Calculated properties

HSE06 (partly with r2SCAN force constants) + T-matrix and Boltzmann transport gives a vanadium dopant on a Si site in 4H-CSi (polytype 4H, cubic (k) Si site, charge state +1, N_def = 1E20 cm^-3, direction-averaged, carrier scattering of phonons omitted) (remark: the same calculation in r2SCAN missed its lab check on dopants that give free carriers; the defect's scattering is probably a little low; from a small supercell, whose images affect the defect strongly) a lattice thermal conductivity at room temperature with a boundary scattering length of 20 nm of 26.8 W m-1 K-1, a lattice thermal conductivity at room temperature with a boundary scattering length of 100 nm of 61.0 W m-1 K-1 and a lattice thermal conductivity at room temperature with a boundary scattering length of 1000 nm of 127 W m-1 K-1.